{"compound": "amorphous indium gallium zinc oxide with an atomic ratio of In:Ga:Zn = 2:1:3", "system": "Zn atom (bonded to 4 O; 2.83 Å from the defect) at an O vacancy (charge +2; the missing O was bonded to 2 Ga and 1 Zn; nearest metals Ga at 1.4 Å, Zn at 2.2 Å, Ga at 2.5 Å, Zn at 2.7 Å and Zn at 2.8 Å)", "method": "LAK on r²SCAN geometries", "remark": "such values missed their lab check; a learned potential made the glass; includes a lasting rearrangement of the glass", "⁶⁷Zn quadrupole coupling C_Q (eQV_zz/h) [MHz]": -20.1}
{"compound": "amorphous Ga-Zn-O with Ga:Zn = 1:2", "system": "Zn atom (neighbours O at 1.95, 1.96 and 2.05 Å; H at 1.64 Å; nearest metal Zn at 2.65 Å; 1.64 Å from the defect) at an O vacancy holding two H (charge +2; as one H on metal and a hydroxyl; the missing O was bonded to 1 Ga and 3 Zn; nearest metals Zn at 1.7 Å, Zn at 2.0 Å, Zn at 2.9 Å, Ga at 3.0 Å and Zn at 3.1 Å)", "method": "DFT-r2SCAN", "remark": "such values missed their lab check; a learned potential made the glass; includes a lasting rearrangement of the glass", "⁶⁷Zn quadrupole coupling C_Q (eQV_zz/h) [MHz]": 15.3, "quadrupolar asymmetry parameter ηQ": 0.77}
{"compound": "amorphous In-Zn-O with In:Zn = 1:3", "system": "Zn atom (bonded to 4 O at 1.98 to 2.04 Å), non-defective cell, melt-quench realization 5", "method": "HSE06 on r²SCAN geometries", "remark": "such values missed their lab check; a learned potential made the glass; the sign means little, as η is near 1", "⁶⁷Zn quadrupole coupling C_Q (eQV_zz/h) [MHz]": -15.8}
{"compound": "amorphous In-Zn-O with In:Zn = 1:5", "system": "Zn atom (bonded to 5 O at 2.04 to 2.35 Å), non-defective cell, melt-quench realization 6", "method": "HSE06 on r²SCAN geometries", "remark": "such values missed their lab check; a learned potential made the glass", "⁶⁷Zn quadrupole coupling C_Q (eQV_zz/h) [MHz]": 5.7}
{"compound": "amorphous Ga-Zn oxide (Ga:Zn = 1:5)", "system": "Zn atom (bonded to 4 O; 2.57 Å from the defect) at interstitial H (charge -1; as a hydroxyl; nearest metals Zn at 2.3 Å, Zn at 2.3 Å, Zn at 2.4 Å, Zn at 2.6 Å and Zn at 2.9 Å)", "method": "HSE06 on r²SCAN geometries", "remark": "such values missed their lab check; a learned potential made the glass; it may ionize in a larger cell; metals trap two of the electrons, and in HSE06 such forms are almost never as stable as charge +1; includes a lasting rearrangement of the glass", "⁶⁷Zn quadrupole coupling C_Q (eQV_zz/h) [MHz]": 11.5}